clean surface of amorphous Al<sub>2</sub>O<sub>3</sub>, reaction Al(HCOO)3* + 3 H* (on O) → Al vacancy holding 3 H + Al(HCOO)3(g) at a top Al atom (originally bonded to 3 O), 1.11 nm² cell / ωB97M-V//r²SCAN+rVV10 (remark: not checked against measurements; one patch of a glass that a learned potential made) / desorption energy of the etching product: 4.25 eV
amorphous HfO2 with 6.7 F per nm², reaction Hf(NMe2)3* + F* → Hf vacancy + HfF(NMe2)3(g) at a top Hf atom (originally bonded to 5 F and 1 O), 1.19 nm² cell / ωB97M-V//r²SCAN+rVV10 (remark: not checked against measurements; one patch of a glass that a learned potential made; the surface is metastable, as it has a lower form) / desorption energy of the etching product: 5.14 eV